Relaxed structures from a DFT study of Ga on Si's site near the interface of SiO2 on the polar faces of Al0.25Ga0.75N

They can include metastable forms and reference structures, such as a clean host or a free molecule. Learned potentials proposed many of the starting structures, and made any amorphous part.

A periodic cell (Al40Ga119H12N150O146Si65, charge +1), relaxed in HSE06:
532
Lattice="11.0371 11.4701 0 -11.9201 11.4701 0 0.8757 -0.6175 24.9292" pbc="T T T"
N 1.829 20.294 0.446
N -3.022 7.157 0.493
N -3.448 18.65 0.478
N -6.884 11.043 0.596
N -2.112 4.138 0.68
N 3.271 5.683 0.747
N 0.14 6.438 0.654
N -6.099 7.903 0.698
N 5.41 7.919 0.741
N 4.592 11.053 0.684
N -2.539 15.616 0.674
N 5.759 16.326 0.745
N 2.817 17.157 0.733
N -0.304 17.898 0.708
N -0.733 9.541 0.825
N -3.728 10.289 0.836
N 1.413 11.805 0.797
N 0.572 14.827 0.828
N -5.702 16.354 0.76
N -1.129 1.12 0.949
N 1.011 3.379 0.864
N 7.737 10.332 0.853
N -10.065 11.871 0.886
N -1.572 12.578 0.902
N -4.716 13.356 0.866
N 6.754 13.358 0.888
N -1.196 21.023 0.852
N 2.326 8.77 1.013
N -7.8 14.14 0.972
N 3.656 14.122 0.971
Ga -1.218 7.696 1.228
Ga -7.415 9.283 1.224
Ga -3.909 16.872 1.246
Ga -1.647 19.167 1.235
Ga -0.36 4.676 1.334
Ga -3.489 5.383 1.257
Ga -4.302 8.49 1.316
Ga 7.214 8.501 1.324
Ga -5.153 11.537 1.348
Ga -8.197 12.297 1.329
Ga -0.785 16.145 1.331
Ga 1.451 18.488 1.272
Al 0.582 21.521 1.293
Ga 2.775 3.936 1.445
Al 5 6.152 1.41
Ga 1.888 6.922 1.367
Ga 4.15 9.276 1.373
Al 1.005 10.048 1.353
Al -2.022 10.832 1.413
Al 9.457 10.842 1.445
Ga 6.34 11.559 1.43
Ga 3.238 12.289 1.364
Al 0.135 13.08 1.413
Ga -2.925 13.847 1.392
Ga 8.547 13.847 1.423
Ga 2.313 15.417 1.442
Al 4.542 17.616 1.384
Al 0.569 1.638 1.481
Ga -6.024 14.625 1.509
Ga 5.43 14.615 1.522
N -3.471 5.435 3.239
N -1.225 7.703 3.203
N -7.396 9.215 3.222
N -3.902 16.911 3.236
N -1.663 19.179 3.213
N 0.639 21.442 3.207
N 0.606 1.635 3.337
N -0.333 4.684 3.275
N 4.986 6.206 3.305
N 1.939 6.967 3.329
N -4.346 8.47 3.257
N 7.147 8.475 3.271
N 4.117 9.22 3.33
N 1.065 9.98 3.257
N -2.059 10.777 3.288
N 9.419 10.783 3.317
N -5.168 11.546 3.296
N -8.214 12.31 3.297
N 3.252 12.307 3.313
N 0.172 13.092 3.286
N -2.961 13.862 3.334
N -0.767 16.146 3.274
N 4.541 17.673 3.28
N 1.511 18.474 3.254
N 2.791 3.98 3.374
N 6.312 11.554 3.351
N 8.51 13.867 3.359
N -6.026 14.664 3.418
N 5.44 14.661 3.425
N 2.342 15.454 3.367
Ga -2.11 4.202 3.929
Ga 0.126 6.463 3.911
Ga -2.992 7.209 3.891
Al -6.082 7.976 3.869
Al 5.426 7.965 3.917
Al 2.361 8.74 3.912
Ga -0.737 9.487 3.876
Ga -3.842 10.264 3.91
Ga 7.645 10.259 3.941
Ga -6.923 11.006 3.923
Ga -9.989 11.786 3.888
Ga 1.475 11.792 3.913
Ga -1.614 12.578 3.909
Ga 9.862 12.583 3.936
Ga 0.562 14.887 3.937
Ga -2.546 15.667 3.916
Al -5.612 16.431 3.93
Al 5.852 16.436 3.929
Al 2.796 17.21 3.913
Ga -0.294 17.938 3.872
Ga -3.419 18.678 3.899
Al 1.921 20.219 3.887
Ga -1.157 20.959 3.867
Ga 1.01 3.43 3.954
Al 3.251 5.72 3.95
Ga 4.554 11.023 3.977
Ga -4.724 13.33 3.964
Ga 6.752 13.345 3.995
Ga -7.811 14.109 3.956
Ga 3.653 14.116 3.965
N 3.224 5.741 5.839
N -2.976 7.24 5.839
N -6.085 8.02 5.776
N 5.408 8.01 5.812
N 2.386 8.727 5.829
N -0.729 9.504 5.812
N -10 11.804 5.831
N 1.476 11.805 5.843
N -1.617 12.574 5.843
N -5.607 16.432 5.821
N 5.865 16.439 5.819
N 2.772 17.222 5.812
N -0.268 17.914 5.843
N -3.411 18.708 5.847
N 1.945 20.205 5.812
N -1.161 20.977 5.814
N 0.977 3.444 5.881
N -2.053 4.212 5.87
N 0.161 6.444 5.868
N -3.872 10.303 5.862
N 7.605 10.301 5.887
N -6.896 11 5.885
N 4.579 11.008 5.921
N 9.859 12.58 5.866
N -4.743 13.301 5.896
N 6.734 13.309 5.92
N -7.821 14.111 5.89
N 3.653 14.113 5.896
N 0.535 14.904 5.866
N -2.492 15.676 5.86
Al 1.913 6.97 6.434
Ga -2.068 10.778 6.445
Ga 9.415 10.779 6.446
Ga -2.953 13.859 6.448
Al -0.752 16.16 6.445
Al 1.47 18.451 6.424
Ga 0.598 1.621 6.471
Ga 2.766 3.946 6.471
Al -0.315 4.689 6.466
Ga -3.416 5.461 6.517
Ga 5.003 6.231 6.525
Ga -1.201 7.74 6.466
Ga -4.324 8.504 6.49
Ga 7.167 8.497 6.513
Al -7.354 9.248 6.455
Al 4.127 9.242 6.465
Ga 1.033 10.018 6.458
Al -5.169 11.551 6.48
Al 6.311 11.555 6.499
Ga -8.234 12.305 6.48
Ga 3.235 12.311 6.5
Ga 0.148 13.089 6.471
Ga 8.527 13.868 6.465
Ga -6.036 14.646 6.491
Ga 5.436 14.657 6.497
Ga 2.317 15.427 6.454
Ga -3.852 16.923 6.514
Ga 4.55 17.715 6.505
Ga -1.631 19.203 6.453
Ga 0.6 21.495 6.46
N -0.312 4.667 8.344
N 1.921 6.954 8.329
N -0.746 16.138 8.326
N 1.477 18.44 8.327
N 0.633 1.585 8.411
N 2.799 3.913 8.403
N -1.218 7.774 8.4
N -4.361 8.485 8.449
N -7.317 9.23 8.369
N 4.165 9.225 8.373
N 1.05 10.082 8.413
N -2.054 10.767 8.376
N 9.419 10.775 8.376
N -5.17 11.578 8.372
N 6.305 11.579 8.386
N -8.259 12.355 8.43
N 3.213 12.355 8.448
N 0.188 13.048 8.405
N -2.957 13.852 8.365
N 8.524 13.862 8.379
N -6.068 14.691 8.441
N 5.409 14.702 8.444
N 2.355 15.394 8.385
N -1.659 19.232 8.394
N 0.609 21.561 8.434
N -3.454 5.447 8.465
N 5.052 6.237 8.51
N 7.126 8.478 8.469
N -3.895 16.907 8.46
N 4.603 17.719 8.494
Ga 0.104 6.468 8.931
Ga 2.366 8.753 8.92
Al 3.661 14.155 8.938
Ga -0.332 17.932 8.936
Ga 1.933 20.229 8.935
Ga 1.018 3.397 9.043
Ga -2.077 4.171 9.03
Ga 3.265 5.679 9.043
Ga -3.833 10.283 8.997
Ga 7.644 10.283 8.999
Ga -6.924 11.043 9.021
Ga 4.551 11.033 9.019
Al 1.484 11.829 9.026
Al -9.978 11.852 9.025
Ga -1.629 12.57 8.968
Ga 9.854 12.577 8.97
Ga -4.724 13.377 9.025
Ga 6.754 13.383 9.021
Al -7.813 14.143 8.951
Ga 0.579 14.86 9.025
Ga -2.513 15.631 9.008
Ga 2.818 17.158 9.035
Ga -1.18 21.001 9.044
Ga -2.981 7.248 9.095
Ga -0.717 9.538 9.076
Al -5.604 16.409 9.138
Al 5.869 16.429 9.132
Ga -3.418 18.697 9.101
Al -6.065 8.011 9.154
Al 5.413 8.003 9.155
N 0.143 6.505 10.841
N -7.842 14.187 10.79
N 3.635 14.197 10.777
N -2.055 4.118 10.946
N 2.349 8.682 10.851
N -3.791 10.297 10.909
N 7.677 10.3 10.91
N -1.631 12.59 10.866
N 9.85 12.597 10.871
N -2.488 15.575 10.914
N -0.295 17.963 10.855
N 1.903 20.177 10.901
N 0.98 3.327 10.986
N 3.198 5.721 11.03
N -2.953 7.263 11.024
N -6.945 11.034 10.994
N 4.514 11.021 11.014
N 1.517 11.844 10.963
N -9.95 11.873 10.977
N -4.673 13.389 10.974
N 6.806 13.39 10.958
N 0.549 14.781 10.962
N 2.747 17.2 11.015
N -3.396 18.703 11.036
N -1.146 21.048 11.035
N -6.137 8.085 11.138
N 5.338 8.082 11.14
N -0.661 9.586 11.065
N -5.601 16.388 11.087
N 5.872 16.417 11.082
Al 1.863 6.949 11.185
Al 1.42 18.429 11.207
Ga 3.308 12.453 11.391
Ga 0.66 21.539 11.415
Ga -0.286 4.7 11.524
Ga -2.053 10.836 11.539
Ga 9.41 10.849 11.53
Ga -5.129 11.586 11.514
Ga 6.336 11.596 11.511
Ga -8.129 12.455 11.489
Al 0.098 13.017 11.528
Al -2.902 13.843 11.543
Al 8.567 13.844 11.548
Ga -0.726 16.139 11.505
Al 0.534 1.563 11.55
Al 3.926 9.327 11.649
Ga 1.162 10.043 11.58
Ga -6.109 14.548 11.6
Ga 5.381 14.575 11.57
Ga 2.743 3.888 11.663
Ga -3.324 5.437 11.656
Ga -1.16 7.749 11.726
Ga 7.217 8.542 11.665
Ga -4.263 8.554 11.685
Al -7.514 9.356 11.694
Ga 2.296 15.363 11.655
Ga -3.759 16.868 11.665
Ga -1.607 19.203 11.729
Ga 4.988 6.21 11.78
Ga 4.525 17.694 11.785
O 4.723 13.603 13.049
O 2.603 9.751 13.099
O -6.859 13.504 13.075
O 0.236 0.998 13.169
H 2.793 3.748 13.185
O -0.056 5.293 13.223
H -0.957 7.893 13.244
O -8.491 9.773 13.183
O -0.18 12.451 13.153
O -2.587 13.628 13.232
O 8.844 13.6 13.236
H 2.339 15.235 13.178
O -0.499 16.59 13.239
H -1.364 19.332 13.239
O -4.982 11.397 13.283
O 6.515 11.366 13.27
O -2.746 5.444 13.362
O 7.608 8.911 13.416
O -3.18 16.713 13.367
O -3.931 8.941 13.451
O 5.112 6.006 13.595
O 4.515 17.473 13.6
O -2.363 11.062 13.653
O 9.116 11.064 13.728
Si -1.597 12.574 13.923
Si -3.939 10.44 14.019
Si 7.553 10.398 14.003
Si 9.866 12.596 13.958
Si -1.358 5.363 14.16
Si -1.793 16.687 14.179
O 3.484 7.764 14.474
Si 3.047 9.297 14.648
Si 4.863 13.876 14.639
O 2.834 19.132 14.642
Si -8.283 9.262 14.734
Si -6.685 13.757 14.688
O 4.36 10.206 14.8
O -5.465 14.851 14.8
O 6.023 15.021 14.799
Si 4.26 6.396 14.901
Si 3.694 17.795 14.945
O -1.296 4.031 15.055
O -1.767 18.008 15.149
O 3.071 5.321 15.165
O -1.309 6.591 15.247
O -6.867 9.873 15.153
O 3.385 14.218 15.215
O -1.703 15.463 15.227
O -8.094 14.286 15.289
O 2.55 16.678 15.258
O -0.807 1.556 15.478
O 1.223 3.325 15.525
O 6.945 10.446 15.51
O 5.357 12.597 15.471
O -1.278 12.911 15.467
O -4.39 10.592 15.57
O -6.335 12.446 15.553
Si 5.429 11.015 15.694
O 0.758 14.637 15.69
Si 2.721 3.876 15.807
O -9.43 9.593 15.832
Si 2.272 15.2 15.849
Si -0.334 3.078 15.896
O -3.673 5.686 15.93
O 2.014 9.371 15.887
Si -5.947 10.931 15.943
O -4.103 17.06 15.891
Si -0.816 14.39 16.008
Si -4.749 15.552 16.079
Si 6.758 15.634 16.107
O -6.417 6.557 16.289
O 5.13 6.631 16.283
Si -2.474 6.747 16.34
Si -2.911 18.154 16.259
O 8.727 8.294 16.452
O -0.865 21.087 16.517
O -2.711 8.357 16.573
O -0.379 9.652 16.737
O -3.751 14.49 16.774
O 7.817 14.605 16.764
O -5.966 15.781 17.131
Si 0.633 20.883 17.119
Si 9.604 9.433 17.219
O 4.913 10.752 17.197
O 5.544 15.763 17.184
Si 1.123 9.272 17.255
O 2.775 4.073 17.391
Si -1.842 9.436 17.427
O 8.85 10.865 17.392
O 2.49 15.27 17.434
O -0.697 3.387 17.453
O -6.267 10.668 17.491
Si 5.643 5.819 17.625
O -1.262 14.484 17.576
Si 5.129 17.256 17.643
O -2.702 10.776 17.739
O -2.398 17.692 17.724
O -2.04 6.278 17.825
O 0.709 19.444 17.902
Si -2.204 3.157 18.038
O 1.157 7.828 18.05
Si -2.811 14.445 18.099
O -10.025 10.567 18.21
O 1.698 10.398 18.296
O 6.974 6.318 18.448
O -4.612 6.325 18.484
O 6.734 12.066 18.526
Si 5.236 11.524 18.555
O 4.436 5.737 18.681
Si 8.296 11.742 18.651
O 3.9 17.171 18.676
O -1.966 20.477 18.746
Si 3.189 4.707 18.795
O 4.225 12.756 18.84
O 8.961 13.195 18.758
Si 2.642 16.159 18.751
O -1.392 8.953 18.915
O -3.04 13.094 18.938
Si -3.445 17.287 18.891
Si -3.118 5.845 18.954
O 1.332 17.063 19.004
O -2.825 4.243 19.091
Si -6.312 10.996 19.065
Si -3.24 11.51 19.102
O -3.272 15.68 19.059
O -7.169 12.368 19.25
Si 0.944 18.607 19.288
O 1.992 5.622 19.376
Si 1.154 6.997 19.485
O -4.769 11.205 19.474
O 3.596 3.42 19.675
O 5.179 10.355 19.676
Si -10.198 11.129 19.727
Si 1.596 11.054 19.772
O 1.8 12.664 19.76
O 2.238 1.186 19.873
O -6.957 9.718 19.854
Si 3.216 13.456 19.91
O 2.932 15.033 19.872
O 8.629 10.89 20
O 2.198 19.3 20.032
O -0.273 6.486 20.1
Si 9.939 9.942 20.073
Si -8.205 13.332 20.057
O 11.212 10.939 20.158
O -3.006 18.027 20.248
Si -1.207 9.811 20.281
O -2.361 10.93 20.345
O -0.35 18.517 20.283
O -2.844 6.598 20.355
O 0.193 10.615 20.422
O 1.667 8.03 20.606
Si -8.184 9.125 20.734
O -9.316 10.279 20.784
O 2.813 10.611 20.777
Si 4.338 10.074 20.985
Si -1.77 18.709 21.03
Si -1.449 7.028 21.052
O -2.006 20.306 21.239
O 3.998 13.292 21.325
O -1.305 8.617 21.354
O 4.193 8.604 21.531
O -7.62 13.414 21.56
O -6.161 11.243 22.12
Ga 2.493 8.452 22.161
O 5.116 11.058 22.154
O -7.86 8.679 22.275
O -1.863 18.025 22.534
O -1.49 6.359 22.56
Si -6.711 12.652 22.628
Si 4.718 12.661 22.575
O 1.333 7.209 23.002
O 5.354 4.285 23.229
O -5.384 8.605 23.194
O -0.046 4.172 23.256
O 2.756 4.72 23.332
O 6.112 8.669 23.265
O 6.015 13.278 23.271
O 4.821 15.482 23.307
O -0.495 15.793 23.267
O 1.094 18.78 23.251
O -1.345 1.848 23.415
O -2.759 4.014 23.373
O -4.126 6.205 23.431
O 7.353 6.285 23.422
O 1.078 12.138 23.417
O -5.534 13.446 23.412
O -1.697 13.395 23.365
O -3.166 15.576 23.386
O 2.274 16.135 23.362
O 1.528 0.882 23.531
O -2.791 8.298 23.544
O 2.4 9.74 23.49
Ga -5.504 10.351 23.533
O 4.243 17.982 23.515
O 4.6 6.678 23.633
O 8.674 8.355 23.578
O -1.185 10.309 23.622
O 10.282 10.35 23.641
O -3.756 10.875 23.571
O 7.688 10.912 23.552
Si 2.218 19.859 23.563
Ga 1.141 5.442 23.65
Si -2.581 6.717 23.692
O -9.519 9.866 23.691
Ga 5.973 10.362 23.727
O 3.613 12.225 23.695
Ga 6.535 15.117 23.735
Ga -4.928 15.214 23.737
Ga 0.728 17.043 23.68
Si -3.002 18.244 23.667
Si -1.33 3.396 23.797
O -7.819 12.119 23.763
Si -1.733 14.937 23.786
Ga -0.208 0.572 23.901
Si 4.187 5.116 23.876
Si -5.367 7.197 23.854
Si 6.1 7.247 23.898
Si 2.3 11.275 23.95
Ga -0.667 12.026 23.851
Si 3.727 16.481 23.869
Si -2.657 9.821 23.997
Si 8.808 9.874 24.01
Si -9.228 11.411 24.061
H 0.107 9.025 24.735
H 1.498 14.226 24.735
H 1.921 2.713 24.771
H -3.891 12.715 24.773
H 7.61 12.687 24.795
H -0.374 20.503 24.763
H 4.577 13.539 24.888
H -6.821 13.562 24.89
